Computed values

MGGAC predicts that the (101) surface of Nb4BSi in P4/mcc (7.6 Å film) has an E_vac − EF of 3.6 eV.

LDA predicts that a (1 0 0)-oriented surface of ordered Mg₂In₂.₅Ga₀.₅ in P-1 (10.2 Å film) has an E_vac − EF of 4.0 eV.

HISS+SOC predicts that a (100) slab of ScAuAg (about 9 Å thick, with Zn for the outermost Ag) has an E_vac − EF of 3.7 eV.

r²SCAN predicts that Tc replacing Mn in a sheet of Mn₂CoO₆ (1 in 8) has an E_vac − EF of 7.7 eV.

PBEsol gives a (100) slab of Pt₈Al (about 8 Å thick ({110} on the underlying cubic axes)) an E_vac − EF of 5.3 eV.

r²SCAN predicts that a (1 0 0)-oriented surface of Pd₂PtGe₂ in Cmc2₁ (7.6 Å film) has an E_vac − EF of 4.8 eV.

optB88-vdW predicts that a (0 0 1)-oriented surface of Hf₅Ru₆Sn in Immm (20.4 Å film) has an E_vac − EF of 4.8 eV.

PBEsol predicts that a (10-10) film of AgTl2VCl6 (about 12 Å thick (on the ordered crystal's own axes)) has an E_vac − EF of 5.0 eV.